DFT results

Q: What does derived from first-order quasi-harmonic phonons in HSE06 (with r2SCAN's k-mesh correction) give for double perovskite NaLa2TaO6?
A: The mean linear CTE mismatch with 17 × 10⁻⁶/K at 300 K (HSE06) is 5.61 ppm/K.